CuAl$_{2}$ (copper dialuminide) [No. 65] by PW91 -> density of states within about 0.2 eV of the Fermi level 0.342 states/eV per atom
hcp elemental ruthenium [No. 194], (10-10) face, 9.3 Å slab by LDA -> density of states within about 0.2 eV of the Fermi level 1.264 states/eV per atom
δ-tungsten mononitride, (11-20) face, 5.7 Å slab by PBEsol (remark: doubtful) -> density of states within about 0.2 eV of the Fermi level 0.334 states/eV per atom
Mn$_{2}$SbBi [No. 187], (11-20) face, 4.2 Å slab by PBE -> density of states within about 0.2 eV of the Fermi level 0.692 states/eV per atom, spin polarisation near the Fermi level 2.51 %, largest spin moment on one atom 3.438 μB
rhombohedral Sb [R-3m], (11-20) surface, 4.4 Å film by revPBE+D3(BJ) -> density of states within about 0.2 eV of the Fermi level 0.283 states/eV per atom
Cu3Sn [P63/mmc], (0001) surface, 4.2 Å film by PBEsol -> density of states within about 0.2 eV of the Fermi level 0.512 states/eV per atom
ZrB$_{2}$ (zirconium boride), thin (11-20)-oriented layer, about 9 Å thick, with niobium in place of the outermost zirconium by LDA -> density of states within about 0.2 eV of the Fermi level 0.308 states/eV per atom
AgCu [No. 129], (001) face, 14.3 Å slab by r2SCAN -> density of states within about 0.2 eV of the Fermi level 0.292 states/eV per atom
Fe2PtPd [Pmmm], (110) surface, 6.6 Å film by PBE -> density of states within about 0.2 eV of the Fermi level 0.873 states/eV per atom, spin polarisation near the Fermi level -68.35 %, largest spin moment on one atom 3.091 μB
TiMoSi2 [Pmn21], (100) surface, 5.9 Å film by PBEsol -> density of states within about 0.2 eV of the Fermi level 0.772 states/eV per atom
RuIr [P-6m2], (11-20) surface, 6.8 Å film by PBEsol -> density of states within about 0.2 eV of the Fermi level 1.459 states/eV per atom
quaternary Heusler VFeCoAl, (110) face, 8.0 Å slab by AM05 -> density of states within about 0.2 eV of the Fermi level 0.817 states/eV per atom, spin polarisation near the Fermi level -0.53 %, largest spin moment on one atom 0.341 μB